Simulation summary

Mg3ScAlSiO8 (Cm) by MACE-MPA-0+D3(BJ) (machine-learned potential) => bulk modulus K 162 GPa
TaWCo4 (P-3m1) by SevenNet-l3i5 (machine-learned potential) => bulk modulus K 256 GPa
BaSrCu2O8 (P1) by SevenNet-0 (machine-learned potential) (remark: doubtful: it relaxed to a cell whose proportions differ from the given one's by over 8%) => bulk modulus K 46 GPa
Co3Cu4Al7 (P4/mmm) by MACE-MPA-0 (machine-learned potential) => bulk modulus K 151 GPa